First-principles data

- MoP (P-6m2), freestanding (11-20) thin film (t = 1.13 nm), slab of 7 atomic layers, ordered N adlayer (5.6 atoms/nm²) on the top surface: r2SCAN meta-GGA (remark: not checked against measurements; magnetic here, unlike the bulk, perhaps spuriously) [E(slab + n N) − E(slab) − (n/2) E(N2)]/n without ZPE -0.50 eV